First-principles data

At the r2SCAN meta-GGA level, Cr migration by the interstitial mechanism in ZrB2 in P6/mmm shows a net Bader charge of the Cr atom in the transition state of 0.12 e, a magnetic moment of Cr at the transition state of 0.59 μB, a V_rel (saddle point) of 18.7 Å^3, a nearest chromium-boron distance at the transition state of 1.90 Å and a nearest chromium-zirconium distance at the transition state of 1.96 Å.
According to r2SCAN meta-GGA, chromium diffusion by exchange with a vacancy in gold in No. 225 (on the Au sublattice, in a pair with one Au vacancy) has a net Bader charge of the Cr atom in the transition state of 1.00 e, a magnetic moment of Cr at the transition state of 4.01 μB, a V_rel (saddle point) of -5.0 Å^3 and a nearest chromium-gold distance at the transition state of 2.66 Å.
According to r2SCAN meta-GGA, a chromium-for-iridium substitution in AlIr in No. 221 has a partial charge on chromium from Bader analysis of -0.62 e, an atomic magnetic moment of chromium of 0.97 μB, an Ω_rel of -1.7 Å^3, a shortest Cr-Al interatomic distance of 2.53 Å and a shortest Cr-Ir interatomic distance of 3.00 Å.
According to r2SCAN meta-GGA, a chromium-for-titanium substitution in titanium nitride in No. 225 has a partial charge on chromium from Bader analysis of 1.55 e, an atomic magnetic moment of chromium of 2.32 μB and a shortest Cr-N interatomic distance of 2.09 Å.